{"formula": "orthorhombic ZrNbCo", "sg": "Fddd", "xc": "r²SCAN", "interband imaginary permittivity ε″ at 0.5 eV": 123, "interband imaginary permittivity ε″ at 0.75 eV": 81, "interband imaginary permittivity ε″ at 1 eV": 69, "interband imaginary permittivity ε″ at 1.25 eV": 47, "interband imaginary permittivity ε″ at 1.5 eV": 36, "interband imaginary permittivity ε″ at 2 eV": 25}
{"formula": "cubic SrMg", "sg": "Pm-3m", "xc": "r²SCAN", "interband imaginary permittivity ε″ at 0.5 eV": 55, "interband imaginary permittivity ε″ at 0.75 eV": 19, "interband imaginary permittivity ε″ at 1 eV": 12, "interband imaginary permittivity ε″ at 1.25 eV": 8.1, "interband imaginary permittivity ε″ at 1.5 eV": 8.2, "interband imaginary permittivity ε″ at 2 eV": 12}
{"formula": "hexagonal TiCrAs", "sg": "P-62m", "xc": "r²SCAN", "interband imaginary permittivity ε″ at 0.5 eV": 39, "interband imaginary permittivity ε″ at 0.75 eV": 34, "interband imaginary permittivity ε″ at 1 eV": 29, "interband imaginary permittivity ε″ at 1.25 eV": 25, "interband imaginary permittivity ε″ at 1.5 eV": 24, "interband imaginary permittivity ε″ at 2 eV": 26}
{"formula": "Ni6B2As", "sg": "Immm", "xc": "r²SCAN", "interband imaginary permittivity ε″ at 3 eV": 9.6, "interband imaginary permittivity ε″ at 5 eV": 7.6}